Computed values

| Formula | Space group | Functional | Remark | K/μ | Longitudinal wave velocity [km/s] | Transverse acoustic velocity [km/s] | Debye sound velocity vD [km/s] | Debye temperature θD [K] | Amorphous limit of the lattice thermal conductivity [W/m-K] |
|---|---|---|---|---|---|---|---|---|---|
| YMg8Zn4 | #139 | r2SCAN | metallic, and in good metals electrons carry most of the heat | 1.30 | 5.55 | 3.42 | 3.78 | 416 | 0.95 |
| SrNiRhP2 | #119 | r2SCAN | metallic, and in good metals electrons carry most of the heat | 2.69 | 4.61 | 2.30 | 2.58 | 294 | 0.75 |
| SrAg12 | I4/mmm | r2SCAN | metallic, and in good metals electrons carry most of the heat | 3.62 | 3.53 | 1.58 | 1.79 | 198 | 0.52 |
| Ga4Al2O9 | #165 | r2SCAN | - | 2.03 | 8.39 | 4.57 | 5.10 | 723 | 2.2 |
| Ba5SrIn6 | #71 | r2SCAN | metallic, and in good metals electrons carry most of the heat | 1.56 | 2.89 | 1.70 | 1.88 | 166 | 0.31 |
| Sr3Ti2MoO9 | #12 | r2SCAN+U | - | 1.84 | 7.68 | 4.31 | 4.79 | 618 | 1.7 |
| La3RuIn3Ge2 | #189 | r2SCAN | metallic, and in good metals electrons carry most of the heat | 1.66 | 4.20 | 2.43 | 2.70 | 276 | 0.59 |
| HfZr6Al | #123 | r2SCAN | metallic, and in good metals electrons carry most of the heat | 2.35 | 4.59 | 2.39 | 2.68 | 284 | 0.66 |